DFT results

Crystal; System; Theory; Remark; Result
bare (100)-oriented silicon surface with asymmetric dimers in a primitive (2×2) pattern; "C atom (in C5H5; bonded to H and 2 C, and to Si of the surface; one of 2 alike) of the adsorbed product of the step MgCp2 → Mg(C5H5)* + C5H5*, at a coverage of 0.85/nm²"; r2SCAN+rVV10; the product may have lower forms; "bond length C-H 1.09 Å; shortest bond length C-C 1.42 Å; longest bond length C-C 1.47 Å; bond length C-Si (to the surface) 2.15 Å; height above the adsorbate-free surface's top heavy atom 1.5 Å"
fluorinated monoclinic HfO2(-111), with 18.3 F per nm²; C atom (bonded to H, C and 2 Co) of intact adsorbed dicobalt hexacarbonyl tert-butylacetylene, coverage 0.76 per nm²; r2SCAN+rVV10; "the surface is metastable, as it has a lower form; a bond of the surface opens"; "bond length C-H 1.08 Å; bond length C-C 1.34 Å; shortest bond length C-Co 1.94 Å; longest bond length C-Co 1.96 Å; height above the adsorbate-free surface's top heavy atom 4.2 Å"
(101)-oriented α-cristobalite SiO2 with a single-silanol surface concentration of 4.9 × 10¹⁴ cm⁻²; "C atom (in a molecule with no bond to the surface; bonded to 3 H and Si) of intact adsorbed SiHMe(OEt)2, at a coverage of 0.61/nm²"; r2SCAN+rVV10; -; "bond length C-H 1.09 Å; bond length C-Si 1.84 Å; height above the adsorbate-free surface's top heavy atom 1.8 Å"
bare W(110) slab; C atom (bonded to H, 2 C and Ru, and to W of the surface) of intact adsorbed Ru(EtCp)2, at a coverage of 0.88/nm²; r2SCAN+rVV10; partly dissociated, with a bond stretched by over 18%; "bond length C-H 1.09 Å; shortest bond length C-C 1.54 Å; longest bond length C-C 1.56 Å; bond length C-Ru 2.29 Å; bond length C-W (to the surface) 2.26 Å; height above the adsorbate-free surface's top heavy atom 2.3 Å"